crystal, space group, case, method, remark, result
zincblende cadmium(II) telluride, -, "substitutional tantalum impurity at the cadmium site (Ta_Cd), net spin 1 μB at charge +2 and 2 μB at charge +1", HISS, this method missed its lab check, (+2/+1) double donor level above the valence band 0.47 eV; (+2/+1) double donor level below the conduction band 1.38 eV
alpha-Al2O3, R-3c, "W on Al's site, net spin 1 μB at charge -2 and 0 μB at charge -3", DD-r2SCAN, one charge is never the lowest (negative U); a lower state was found, (-2/-3) triple acceptor level above the valence band 8.76 eV; (-2/-3) triple acceptor level below the conduction band 1.39 eV